Crystal, Symmetry, Theory, Volumetric mass density [g/cm3]
ZnRhF5, C2/c, r²SCAN, 4.97
In1 La2 Mn1 Se5, Cmc21, r2SCAN+rVV10, 6.19
Cr1 Fe3 W2, R-3m, r²SCAN, 12.9
Cu7 P1 S6, P213, r²SCAN, 4.99
Cu1 La3 O1, Cmcm, r²SCAN, 6.77
Ba5Co5O13Cl, C2/m, r2SCAN+U, 5.95
Co3 Ni12 Pt1, P4/mmm, r²SCAN, 10.2
Ba1 F6 W1, C2/m, r2SCAN+U, 5.79